We ran LAK on Nb3Ta3C2N in P3 (remark: doubtful: it includes the strain energy of another functional's geometry) and found that its energy of mixing from TaNbN and TaNbC in the P31m structure is -14.13 meV/atom.